| crystal | system | functional | remark | lg θ_eq for molecular adsorption at 250 °C, with no reactions considered |
|---|---|---|---|---|
| clean Cu(111) | bis(ethylcyclopentadienyl)ruthenium adsorbed on a full inhibitor layer of trichloro(propyl)silane (bound by Si(nPr)Cl3 → SiC3H7Cl2* + Cl*; 2.0 per nm²), 1.48 nm² slab cell, gas phase at 10 Pa | transition-state theory on optB88-vdW//r2SCAN+rVV10 | not checked against measurements; with estimated vibrations | -4.6 |
| clean W(110) | HfI4 adsorbed on a full inhibitor layer of (dimethylamino)trimethylsilane (bound by SiMe3(NMe2) → SiC5H14N* + ½ H2; 2.0 per nm²), 1.48 nm² slab cell, gas phase at 10 Pa | transition-state theory on optB88-vdW//r2SCAN+rVV10 | not checked against measurements; it binds more strongly between the inhibitors; with estimated vibrations | -8.9 |
| clean (100)-oriented TiN surface | RuO4 adsorbed on a full inhibitor layer of 1,3-dimethylimidazol-2-ylidene (bound by IMe → C5H7N2* + ½ H2; 3.4 per nm²), less one molecule per cell,, 1.78 nm² slab cell, gas phase at 10 Pa | transition-state theory on r2SCAN+rVV10 | not checked against measurements; its electronic state is in doubt; with estimated vibrations | 0.0 |
| a-SiO₂ (4.1 OH/nm²) | phenol adsorbed, 1.45 nm² slab cell, gas phase at 10 Pa | transition-state theory on rev-vdW-DF2//r2SCAN+rVV10 | not checked against measurements; one patch of a glass that a learned potential made; the reference surface relaxed to a lower form; the slab has a lower form | -4.5 |